Computed values

Calculations on RbP3O8 (space group P1, no. 1) with r2SCAN meta-GGA yield a clamped-ion permittivity ε∞ computed with the r2SCAN functional of 1.98.
Calculations on Cd2AlPN4 (space group I-4, no. 82) with r2SCAN meta-GGA yield a clamped-ion permittivity ε∞ computed with the r2SCAN functional of 5.32.
With r2SCAN meta-GGA, we obtain for Ta3SI7 (space group P6_3mc, no. 186) a clamped-ion permittivity ε∞ computed with the r2SCAN functional of 7.60.
Calculations on rubidium hexafluoroplumbate (space group Fm-3m, no. 225) with r2SCAN meta-GGA yield a clamped-ion permittivity ε∞ computed with the r2SCAN functional of 2.16.
With r2SCAN meta-GGA, we obtain for LuSF (space group R-3m, no. 166) a clamped-ion permittivity ε∞ computed with the r2SCAN functional of 4.56.
Calculations on sodium tetrafluorobromate (space group I4/mcm, no. 140) with r2SCAN meta-GGA yield a clamped-ion permittivity ε∞ computed with the r2SCAN functional of 2.45.
With r2SCAN meta-GGA, we obtain for ordered NaBr0.25Cl0.75 (space group Pm-3m, no. 221) a clamped-ion permittivity ε∞ computed with the r2SCAN functional of 2.49.
With r2SCAN meta-GGA, we obtain for ZrIBr (space group P2_1/m, no. 11) a clamped-ion permittivity ε∞ computed with the r2SCAN functional of 12.06.
With r2SCAN meta-GGA, we obtain for NaBePO4 (space group I-4) a clamped-ion permittivity ε∞ computed with the r2SCAN functional of 2.36.
Calculations on BiB3S6 (space group R3, no. 146) with r2SCAN meta-GGA yield a clamped-ion permittivity ε∞ computed with the r2SCAN functional of 5.75.
With r2SCAN meta-GGA, we obtain for SrPbBr4 (space group P-1, no. 2) a clamped-ion permittivity ε∞ computed with the r2SCAN functional of 4.01.
With r2SCAN meta-GGA, we obtain for LuGeCl7 (space group P-3, no. 147) a clamped-ion permittivity ε∞ computed with the r2SCAN functional of 2.32.
Calculations on calcium azide (space group I422, no. 97) with r2SCAN meta-GGA yield a clamped-ion permittivity ε∞ computed with the r2SCAN functional of 3.06.
Calculations on K4ZnP2 (space group R-3m, no. 166) with r2SCAN meta-GGA yield a clamped-ion permittivity ε∞ computed with the r2SCAN functional of 4.24.
Calculations on LiLuO2 (space group P3m1, no. 156) with r2SCAN meta-GGA yield a clamped-ion permittivity ε∞ computed with the r2SCAN functional of 3.46.
Calculations on PbHfN2 (space group P4/nmm) with r2SCAN meta-GGA yield a clamped-ion permittivity ε∞ computed with the r2SCAN functional of 11.54.
With r2SCAN meta-GGA, we obtain for Ba3Lu4O9 (space group R3, no. 146) a clamped-ion permittivity ε∞ computed with the r2SCAN functional of 4.00.
Calculations on chalcopyrite silver aluminum telluride with r2SCAN meta-GGA yield a clamped-ion permittivity ε∞ computed with the r2SCAN functional of 7.62.
With r2SCAN meta-GGA, we obtain for AgCuS (space group Cmcm) a clamped-ion permittivity ε∞ computed with the r2SCAN functional of 10.24.
Calculations on MgHgSiS4 (space group I-4, no. 82) with r2SCAN meta-GGA yield a clamped-ion permittivity ε∞ computed with the r2SCAN functional of 4.89.
With r2SCAN meta-GGA, we obtain for K3UO2F5 (space group I4_1/a, no. 88) a clamped-ion permittivity ε∞ computed with the r2SCAN functional of 2.30.
Calculations on CsNaAs2O6 (space group P1) with r2SCAN meta-GGA yield a clamped-ion permittivity ε∞ computed with the r2SCAN functional of 2.44.
With r2SCAN meta-GGA, we obtain for CsLiCd3O4 (space group C2/m, no. 12) a clamped-ion permittivity ε∞ computed with the r2SCAN functional of 4.57.
With r2SCAN meta-GGA, we obtain for Rb2Pb3O7 (space group C2/m, no. 12) a clamped-ion permittivity ε∞ computed with the r2SCAN functional of 5.20.